YAG (yttrium aluminium garnet), Se substitutional on O
functional: r2SCAN with HSE06 band edges
remark: a further charge may be stable
lowest stable charge state q: 0.00 e

cubic Al4Sb3As (space group P-43m), Ir substitutional on Al, an ordered alloy
functional: DD-RSH-CAM
remark: a charge may not be stable
lowest stable charge state q: -2 e

monoclinic GaAl7N8 (gallium aluminum nitride) (space group Cm), Pd at an interstitial site, an ordered alloy
functional: HSE06
remark: a lower state may be missing; this method missed its lab check
lowest stable charge state q: -2 e